| Compound | System | Functional | Remark | log10(rate on TiN(100) / rate on Si3N4) at 150 °C | log10(rate on TiN(100) / rate on Si3N4) at 250 °C | log10(rate on TiN(100) / rate on Si3N4) at 350 °C |
|---|---|---|---|---|---|---|
| adsorbate-free TiN(100) versus a-Si3N4 with coverages of 4.3 NH2 nm⁻² and 4.3 NH nm⁻² | initial uptake of bis(ethylcyclopentadienyl)ruthenium after the inhibitor hexafluoroacetylacetone (enol) (100 Pa; a full layer wherever it stays), precursor pressure of 10 Pa | transition-state theory on optB88-vdW//r2SCAN+rVV10 (no better than guessing on published processes) | r2SCAN+rVV10 missed its lab check on sticking probabilities; first steps on ideal surfaces, not a film's selectivity; one patch of a glass that a learned potential made; the slab has a lower form; this approach missed its lab check on selectivity; uptake on TiN(100) may be too low | 0.8 | -0.3 | -0.9 |